| Compound | Case | Theory | Remark | BE(C 1s) relative to E_vac of the surface prior to adsorption (single-line experimental calibration) [eV] |
|---|---|---|---|---|
| non-crystalline SiO2 carrying 4.1 Si-CH3 terminations per nm² of surface | C atom (bonded to 3 H and O; C-O 1.42 Å; one of 2 alike) of intact adsorbed Hf(OMe)4, surface coverage 0.69 nm⁻² | r2SCAN ΔSCF on r2SCAN+rVV10 geometries | its lab check passed, but had no case like this; one small patch, and a learned potential made the glass | 290.76 |